Computed values

With r2SCAN+rVV10, we obtain for a shorted ferroelectric capacitor whose IrO2(101) electrodes meet the P4mm PbZr0.5Ti0.5O3(001) film with their O planes (11 cation planes thick, ending in (Zr,Ti)O2, ordered alloy, rutile IrO2 strained to fit the film, abrupt single-domain model, at the interface that the polarization points toward) (remark: not checked against measurements; the electrode is strained by up to 5.9%; an electrode reconstructed; the film reconstructed here) an areal number density of film Ti to electrode Ir contacts of 7.3 per nm², a closest Ti(film)···Ir(electrode) contact of 2.74 Å, an average length of interfacial contacts between Ti atoms of the film and Ir atoms of the electrode of 3.23 Å, an areal number density of film Zr to electrode Ir contacts of 8.4 per nm², a closest Zr(film)···Ir(electrode) contact of 2.94 Å and an average length of interfacial contacts between Zr atoms of the film and Ir atoms of the electrode of 3.27 Å.